Within HISS, the (11-20) surface of PtAu3 (space group P-6m2) (4.2 Å film) is found to have a calculated Eg of 0.00 eV.

Ba2AuSb(110) (space group Fm-3m) (14.3 Å film) was studied in r²SCAN+D3(BJ), where its ionization energy equals 3.15 eV.

Mn6Fe5Ge (space group Cmmm) was studied in optPBE-vdW (remark: doubtful: it includes the strain energy of another functional's geometry), where its ΔEf equals 0.07 eV/atom.

V(As)[0] (site 3 of 5) in In2Ga5P2As5 (space group Imm2) (28-atom cell, from the pure elements) was studied in r²SCAN, where its E_form equals 2.99 eV.

Sr2Zn3O5 (space group Immm) was studied in LDA, where its directional harmonic mean hole mass ⟨1/mh*⟩⁻¹ equals 1.236 m0.

Within PBEsol, PdPt2F9 (space group P321) is found to have a ΔEf of -1.16 eV/atom.

KNa7O4 (space group Imm2) was studied in SevenNet-0+D3(BJ) (machine-learned potential), where its ΔEf equals -1.25 eV/atom.

Within r²SCAN, V(Y)[0] in YTaAl (space group P4/nmm) (24-atom cell) is found to have an average nearest-neighbor outward relaxation at the defect site of -0.161 Å and a largest host-atom relaxation distance of 0.162 Å.

Li(Ag) in delafossite silver gallium oxide (space group R-3m) (1 in 7) was studied in PBEsol, where its substitutional energy equals -2.08 eV.

Within mBEEF, MgCdSSe(010) (space group Pm) (6.2 Å film) is found to have an electron affinity of 3.59 eV.

Within PBEsol+SOC, a 2D form of VSnS2Se2 (space group P2/m) (2 layers) is found to have a maximum absolute local orbital moment of 0.024 μB.

Within HISS, Hf6RuIn2 (space group P-62m) is found to have an electronic density of states near the Fermi level (within about 0.4 eV) of 0.699 states/eV per atom.

V(Ge)[0] (site 2 of 3) in Ir5Ge7 (space group I4mm) (36-atom cell, Ge-rich) was studied in r²SCAN, where its E_form equals 1.96 eV.

RbCrI3(100) (space group C2/m) (6.8 Å film) was studied in HSE12 (remark: doubtful: the cell's symmetry or starting geometry may have kept it from a lower structure), where its calculated Eg equals 1.97 eV.

V(Zn)[0] (site 1 of 5) in Sr2Zn7In (space group P-4m2) (30-atom cell, from the pure elements) was studied in r²SCAN+D4, where its E_form equals 1.02 eV.

PdSbF6 (space group Fm-3m) was studied in r²SCAN, where its lattice parameter a equals 8.435 Å, its volumetric mass density equals 3.787 g/cm^3, its nearest-neighbor distance averaged over all atoms equals 1.970 Å and its smallest interatomic separation equals 1.924 Å.

Within HSE06, Hf6AgSb2 (space group P-62m) (remark: doubtful: it includes the strain energy of another functional's geometry) is found to have a ΔEf of -0.36 eV/atom.

Within HISS, CdZn4Se2Te3(010) (space group Cm) (8.5 Å film) is found to have a calculated Eg of 2.90 eV.

C(P) in Hf4FeP (space group P4/mcc) (1 in 4) was studied in PET-MAD-S 1.6 (machine-learned potential), where its substitutional energy equals 2.82 eV.

Within r²SCAN, KIrTeSe (space group C2/m) is found to have a ΔEf of -0.68 eV/atom.

Ba2AuP (space group Fm-3m) was studied in PBEsol, where its ΔEf equals -0.89 eV/atom.

W substituting for Pt in L10 NiPt (space group P4/mmm) (1 in 16) was studied in r²SCAN, where its electronic density of states near the Fermi level (within about 0.4 eV) equals 1.026 states/eV per atom, its DOS spin polarization near EF equals -49.98 %, its cell spin magnetic moment equals 15.92 μB and its maximum atom-resolved spin moment equals 0.890 μB.

CoIn8 (space group P31m) was studied in PBEsol, where its electronic density of states near the Fermi level (within about 0.4 eV) equals 0.491 states/eV per atom.

Within r²SCAN, InTiF5(010) (space group Imm2) (13.4 Å film) is found to have an electron affinity of 5.64 eV.

Within WC, U2Ni2In (space group P4/mbm) is found to have an electronic density of states near the Fermi level (within about 0.2 eV) of 2.342 states/eV per atom, a DOS spin polarization near EF of 68.89 % and a maximum atom-resolved spin moment of 1.062 μB.

V(S)[0] (site 2 of 2) in La6SiP2S3 (space group C2/m) (36-atom cell, from the pure elements) was studied in PBEsol (remark: doubtful: it relaxed to a cell whose proportions differ from the given one's by over 8%), where its E_form equals 4.89 eV.

RuIr3Co (space group C2/m) was studied in PBEsol, where its lattice parameter a equals 9.737 Å, its b equals 2.695 Å, its length of lattice vector c equals 10.13 Å, its volumetric mass density equals 18.45 g/cm^3, its nearest-neighbor distance averaged over all atoms equals 2.580 Å and its β angle of the conventional unit cell equals 93.55 deg.

CaAu2SiGe (space group Fmm2) was studied in PBEsol, where its volume per atom equals 19.4 Å³ per atom.

Na2ThF6 (space group P-31m) was studied in r²SCAN, where its calculated minimum direct band gap equals 7.730 eV.

Within r²SCAN, Ge3Si (space group P21/m) is found to have a calculated Eg of 0.45 eV.

A neutral Y-on-In antisite in Y4InSnC2 (space group P-6m2) (32-atom cell, from the pure elements) was studied in LDA (remark: doubtful: it includes the strain energy of another functional's geometry), where its E_form equals 0.41 eV.

W(V) (12-fold site) in V5Sb4 (space group I4/m) (1 in 15) was studied in r²SCAN+SOC, where its substitutional energy equals 0.30 eV.